{"formula": "Ta₂O₅ (amorphous)", "case": "one Kr atom, at rest in the lowest-energy site of one cell, centered 2.58 Å from the nearest atom of the pristine glass, shortest contact Kr–O 2.81 Å", "xc": "r2SCAN+rVV10", "remark": "a learned potential made the glass", "Kr Bader charge [e]": 0.02, "max. atomic displ. (host atoms) [Å]": 0.23, "glass-network distortion energy ΔE_dist [eV]": 0.22}